Calculations on the nitrogen-hydrogen pair (N_O–H_i) in θ-alumina (C2/m) (charge +1, spin 1/2, on the O site with 3 Al at a mean 1.79 Å, about C1 symmetry, nucleus: Al with 3 O at 1.72 to 1.85 Å and 1 N at 1.82 Å, 1.82 Å from the atom with the most spin) with HSE06 (remark: this charge is never the stable one; the isotropic part lacks core polarization) yield an isotropic ²⁷Al hyperfine coupling a of -37.8 MHz and an axial ²⁷Al hyperfine coupling b (A∥ = a + 2b) of -0.95 MHz.
With DD-PBE0 on HSE06 geometries, we obtain for Cr on Al's site in wurtzite AlN (P63mc) (charge -2, spin 5/2, about C3v symmetry, nucleus: Al with 4 N at 1.82 to 1.91 Å, 3.16 Å from the atom with the most spin, mean of 3 alike) (remark: the isotropic part lacks core polarization) an isotropic ²⁷Al hyperfine coupling a of 3.12 MHz and an axial ²⁷Al hyperfine coupling b (A∥ = a + 2b) of 0.51 MHz.